{"compound": "NiMoN2", "space_group": "P63/mmc", "method": "r2SCAN", "bulk elastic modulus [GPa]": 285}
{"compound": "Lu2SnS4", "space_group": "Fd-3m", "method": "r2SCAN", "formation energy per atom [eV per atom]": -1.73}